First-principles data

DFT (PBE) predicts that a 2D form of Bi1 Sb1 Se1 Te2 (remark: doubtful) has an E_vac − E_VBM of 5.69 eV.

PET-OMat-S (machine-learned potential) gives Hf2TiC3 [P2/m] (-1.2% biaxial strain in the (001) plane) an E(ε) − E(0) of 5.250 meV/atom and a mean biaxial stress (tension positive) of -6.049 GPa.